Calculated properties

cubic BAs (F-43m), Na on B's site, charge -2, Na relaxed off the site, like an interstitial beside a vacancy by hybrid DFT (HSE06) (remark: from a small supercell, whose images affect the defect strongly; rough, as a distortion around the defect is nearly unstable) => longitudinal force constant between Na and each of the 3 nearest B atoms neighboring it or its starting site 3.4 eV/Å², longitudinal force constant between Na and each of the 3 nearest As atoms neighboring it or its starting site 8.9 eV/Å², longitudinal spring constant between sodium and its 4th through 6th nearest arsenic atoms among the neighbors of its relaxed and initial positions 2.7 eV/Å², radial force constant for the 7th shortest Na–As contact (counting As atoms neighbouring Na or its unrelaxed site) 0.1 eV/Å²